First-principles data

Q: What does DFT-r2SCAN give for MgP2 (Cmce)?
A: The elastic constant (C11) is 147 GPa, the elastic constant (C12) is 33.2 GPa, the elastic constant (C13) is 42.3 GPa, the elastic constant (C22) is 110 GPa, the elastic constant (C23) is 37.4 GPa and the elastic constant (C33) is 133 GPa.

Task: estimate the DFT-r2SCAN result for Al6La2PtSi4 (R-3m).
Answer: interband ε2 (0.5 eV) 15, interband ε2 (0.75 eV) 21, interband ε2 (1 eV) 19, interband ε2 (1.25 eV) 16, interband ε2 (1.5 eV) 16 and interband ε2 (2 eV) 21

Task: estimate the DFT-r2SCAN result for InNiPaS3 (Cmcm).
Answer: mean Bader charge (Ni) 0.27 e, mean Bader charge (In) 0.73 e, mean Bader charge (Pa) 2.18 e and mean Bader charge (S) -1.06 e

Task: estimate the DFT-HSE06 result for CdNa2PuSb2 (Pmc2_1).
Answer: calculated band gap 0.00 eV

Task: estimate the DFT-r2SCAN result for CoLa8Rh2Ru (P2/m).
Answer: states at the Fermi level 0.77 per eV per atom

Q: What does DFT-r2SCAN give for MoO33Ta12 (C2)?
A: The hole mass (along b) is 4.1 m_e.

Q: What does DFT-HSE06 give for AgF6GaK2 (Fm-3m)?
A: The calculated least direct gap is 4.27 eV and the calculated band gap with spin-orbit coupling is 4.22 eV.

Experiment gives CrTe3 (P21/c) a band gap of 0.9 eV (monolayer, film, approximate, MBE-grown).
Task: estimate the DFT-HSE06 result for CrTe3 (P-1).
Answer: calculated least direct gap 0.25 eV